First-principles data

Task: estimate the PBE0-D3(BJ)//ωB97X-D3(BJ) result for the gas-phase protolysis Mo((CH3)3CN)2Cl2 + HI → Mo((CH3)3CN)2ClI + HCl (remark: the same calculation in ωB97M-V missed its lab check on transition metals' reaction enthalpies).
Answer: reaction enthalpy ΔH_r (298 K) -10.3 kJ mol⁻¹

Task: estimate the RPBE//rev-vdW-DF2 result for the reaction CH2CHCHO* + O* → CH2CHCO* + OH* on Ni(111).
Answer: E_TS − E_IS, with the reactants adsorbed separately as the initial state 1.44 eV

Q: What does r2SCAN with semicore states give for an O atom (bonded to 2 Ga and 1 Zn at 1.85 to 2.05 Å) in amorphous gallium zinc oxide with an atomic Ga:Zn ratio of 2:1 (defect-free quenched configuration #3) (remark: such values missed their lab check; a learned potential made the glass; the sign means little, as η is near 1)?
A: The ¹⁷O QCC (C_Q) is -4.77 MHz.

Task: estimate the DD-PBE0 on HSE06 geometries result for the Mg–N complex (Mg_{Hf}–N_{O}) in HfZrO4 [Pc] (polar orthorhombic phase, Hf and Zr in alternate (001) planes, charge +2, spin 1/2, on the O site with 2 Hf and 1 Zr at a mean 2.11 Å, about C1 symmetry, nucleus: O with 2 Hf at 2.10 to 2.36 Å and 2 Zr at 2.22 Å, 3.64 Å from the atom with the most spin).
Answer: a_iso(¹⁷O) -2.62 MHz, anisotropic ¹⁷O hyperfine coupling constant b (A∥ = a + 2b) -1.31 MHz, electric quadrupole interaction constant eQV_zz/h of O-17 0.92 MHz and local spin population from Voronoi analysis 0.007 electrons

Q: What does PBEsol on HSE06 geometries give for the F–La complex (F_{O}–La_{Zr}) in zircon (ZrSiO4) (charge +1, spin 1/2, about C1 symmetry, nucleus: Si with 4 O at 1.60 to 1.65 Å, 1.65 Å from the atom with the most spin) (remark: the defect's images may have set the spin's place; the isotropic part lacks core polarization)?
A: The ²⁹Si isotropic hyperfine coupling constant is 18.7 MHz and the b(²⁹Si) (A∥ = a + 2b) is -0.71 MHz.

Q: What does ωB97M-V/SMD//B3LYP-D4 give for OH⁻-mediated Ti–O bond scission in the TiO2 model cluster Ti(OH)3-OTi(OH)3 in water (no further explicit solvent waters, etchant at 1 M, hydrolysis pathway) (remark: this method missed its lab check; the metal has fewer neighbors than in many solids, so may react far more easily than its film; the metal may hold too few waters; with so few waters the barrier may be far off; ωB97M-V's barriers on metals are below measured ones; forms with a further bridge, which can be much lower, were left out)?
A: The ΔE‡_elec(gas) contribution to ΔG‡ (25 °C) is 46.9 kJ mol⁻¹, the continuum solvation contribution to the Gibbs energy of activation at 25 °C is -9.8 kJ mol⁻¹, the zero-point vibrational energy (ZPVE) contribution to the Gibbs energy of activation at 25 °C is -6.7 kJ mol⁻¹, the thermal enthalpy contribution to the Gibbs free energy of activation at 25 °C is -0.4 kJ mol⁻¹ and the ΔG‡ − ΔH‡ at 25 °C (entropic term, −TΔS‡) is 1.2 kJ mol⁻¹.

Q: What does HSE06 hybrid DFT give for Ag on Zn's site next to a vacancy of Zn in wurtzite ZnO [P63mc] (net spin 1 μB at charge -2 and 0 μB at charge -3) (remark: the pair isn't bound at some charges; such values missed their lab check)?
A: The photoluminescence linewidth at 0 K for recombination of a valence-band hole with the defect in charge state -3 is 0.35 eV.

Q: What does DD-r2SCAN give for the Li–Li complex (Li_{Zn}–Li_{Zn}) in InGaZnO4 [P2/m] (cation-ordered structure, total magnetic moment 1 μB for q = +1 and 0 μB for q = 0) (remark: such values missed their lab check)?
A: The effective phonon energy at charge +1, +1/0 configuration coordinate is 24 meV, the energy released on relaxing charge state 0 from the equilibrium geometry of charge state +1 to its own is 1.40 eV, the Huang-Rhys parameter for charge state 0, from the relaxed geometry of charge state +1 is 46, the effective phonon energy at charge 0, +1/0 configuration coordinate is 27 meV and the full width at half maximum of the emission band at 0 K for electron capture at charge +1 is 0.46 eV.

Task: estimate the r2SCAN+rVV10//rev-vdW-DF2 result for the elementary step Al(C2H5)3I* → Al(C2H5)2I* + C2H5* over Al/Cu-terminated η2-CuAl(001) with lattice axes ordered b < c < a (remark: this method puts whole depositions too far uphill).
Answer: surface reaction energy ΔE, each adsorbate in its own cell -0.77 eV

Task: estimate the ωB97M(2) with measured sublimation enthalpies and rev-vdW-DF2's formation energy of the solid result for the reaction Sc(MeCp)3(g) + 3 SiH2I2(g) → ScSi(s) + 3 cyclo[C(CH2)CHCHCHCH](g) + 2 SiHI3(g) + 7/2 H2(g) (remark: the same calculation in ωB97M-V missed its lab check).
Answer: 298 K reaction enthalpy 5.43 eV

Q: What does BEEF-vdW on rev-vdW-DF2 geometries give for an ordered monolayer of the carboxylic acid C5H10O2 (R-COOH → RCOO* + ½ H2, R = butyl) on bare WC(0001), ending in W (5.47 molecules per nm², 2 per cell) (remark: not checked against measurements)?
A: The WF of the uncoated surface is 5.10 eV.

Task: estimate the HISS result for an In vacancy near the interface of HfO2 on In-terminated InAs(001) (at a depth of 1.0 Å in InAs from interface 2 with HfO2, bottom InAs(001) face with cation termination, site with bonds to 2 As and 2 O) (remark: one site in one model; one charge is only metastable; includes a wider rearrangement of the stack; the same calculation in HSE06 missed its lab check).
Answer: E_t − E_v (-2/-3), InAs 0.82 eV